- LiNbO3-type lithium tantalate, gap: HSE06, wavelength: 589, thickness: 500: r2SCAN theoretical Kane parameter Ep for the transition across the lowest direct bandgap 0.44 eV
- MgS₂Zn (P4̄m2), temperature: 300, mass of: Mg, mass: 65.4: Boltzmann equation in r2SCAN, with Mg's mass set to 65.4 coherence fraction κC/(κP + κC) at 300 K from r2SCAN BTE calculations with one element's mass modified 0.32 %, four-phonon contribution to the total scattering rate of heat-carrying phonons at 300 K with one element's mass modified (BTE, r2SCAN) 16.3 %, phonon mean free path at 50% cumulative lattice thermal conductivity at 300 K (BTE, r2SCAN, one element's mass changed) 244.6 nm, lattice thermal conductivity along the a axis at 300 K from the Boltzmann transport equation in r2SCAN with the atomic mass of one element changed 27.67 W/m-K, κl,b (300 K, BTE, r2SCAN, mass substitution on one element) 27.67 W/m-K, c-axis lattice thermal conductivity at 300 K from the Boltzmann transport equation in r2SCAN with the atomic mass of one element altered 24.78 W/m-K
- Sn₃Te₄(211) (Pm3̄m): r2SCAN (remark: perhaps lowered by a distortion) surface energy σ 0.08 J/m²
- Bi₂OSr₄ (I4mm): r2SCAN cell volume per atom 31.8 Å3/atom
- Ti4CrBi2 (I4/mcm), (110) surface: r2SCAN+rVV10 E_vac − EF 4.99 eV
- Se₃TaTl (Pnma): r2SCAN+rVV10 cell volume per atom 25.7 Å3/atom
- SrPrCuGaO5 (Cc): r2SCAN cell volume per atom 13.5 Å3/atom
- GeMg₂P₄Sn (I4̄): G₀W₀@r2SCAN onset of fast impact ionization (II) by conduction electrons in one-shot GW 4.98 eV, theoretical G₀W₀ QP energy gap taken as input to the ionization rates 2.46 eV, G0W0 electron lifetime at 15 eV above the CBM 0.45 fs